{"formula": "Ti3CO3 (100)", "sg": "P21/m", "case": "terminated by TiO2 over Ti", "xc": "r²SCAN", "outward displacement of the outermost Ti atoms relative to the slab centre [angstrom]": -0.14}
{"formula": "silver indium molybdate (10-12)", "sg": "P-3m1", "case": "terminated by O (out of MoO4) over MoO3 (out of MoO4) and AgIn", "xc": "r²SCAN", "offset of occupied surface levels above the VB edge [eV]": 0.33, "directionally averaged tensile surface stress [N/m]": 0.7}
{"formula": "wurtzite AlN", "sg": "P63mc", "case": "Na on Al's site", "xc": "DD-RSH-CAM", "photoluminescence linewidth at 300 K for recombination of a conduction-band electron with the defect in charge state -1 [eV]": 0.65}
{"formula": "Sr2Rh3Ir (01-12)", "sg": "R-3m", "case": "terminated by a half-occupied layer of RhIr over Sr", "xc": "r²SCAN", "directionally averaged tensile surface stress [N/m]": 1.6}